Simulation summary

Q: What does ωB97X-D3(BJ) give for the gas-phase reaction of Al(CH3CH(CH3)O)(CH3)2 with PH3 to form Al(CH3)2(PH2) and CH3CH(CH3)OH?
A: The length of the new aluminum–phosphorus bond in the first reaction product is 2.32 Å, the Mayer bond index for the Al-P bond formed in the first product is 1.06, the Al Hirshfeld charge (first product) is 0.52 e, the H–O internuclear separation for the new bond in the second-listed product is 0.96 Å and the MBO(H–O) for the new bond in the second product is 0.98.